Calculated properties

compound	symmetry	system	functional	Ge surface-atom displacement along the outward normal, referenced to the slab center [Å]
monoclinic Ge5Te6	#12	(10-1) facet, Ge5Te6-terminated, with Ge5Te6 beneath	r²SCAN+rVV10	-0.20